| Crystal | Symmetry | System | Functional | Surface energy γ [J/m²] |
|---|---|---|---|---|
| Ca1 Li1 Sn1(11-20) | P-6m2, hexagonal | 7.3 Å film | MACE-MPA-0 (machine-learned potential) | 0.68 |